First-principles data

rev-vdW-DF2 run on a 2-atom Ru cluster on α-cristobalite SiO2(101) with 4.9 Cl per nm², lowest form found, unreacted with the surface (remark: the same calculation in r2SCAN+rVV10 missed its lab check; rests on an intact structure that is metastable against reacting with the surface; the flat form may be barely stable, or a saddle; its magnetic state differs between methods) finished: energy per atom relative to the bulk metal = 4.96 eV, per-atom atomisation energy of the adsorbed cluster into gas-phase atoms, leaving the clean slab = 2.20 eV
DFT (PBEsol) run on 4-atom Mg cluster on the clean buckled-dimer Si(100)-p(2×2) surface, lowest-energy geometry found, no chemical reaction with the support (remark: the same calculation in r2SCAN+rVV10 missed its lab check) finished: energy per atom relative to the bulk metal = -0.28 eV, per-atom atomisation energy of the adsorbed cluster into gas-phase atoms, leaving the clean slab = 1.99 eV, reaction energy for dissociation into adsorbed fragments of 2 and 2 atoms = 0.66 eV
RPBE run on supported Pd_5 cluster on bare c-TaN(100) with a distorted substrate, lowest-energy geometry found, no chemical reaction with the support (remark: the same calculation in r2SCAN+rVV10 missed its lab check; rests on an intact structure that is metastable against reacting with the surface; this method wrongly makes the bulk metal magnetic; a soft, vacancy-free slab, unlike the real crystal) finished: energy per atom relative to the bulk metal = 0.19 eV
r2SCAN+rVV10 run on Pd3 cluster on freestanding monolayer MoS2 with one in 16 top S atoms missing, lowest-energy geometry found, no chemical reaction with the support (remark: this method missed its lab check; this method wrongly makes the bulk metal magnetic; the flat form isn't level) finished: energy per atom relative to the bulk metal = 1.03 eV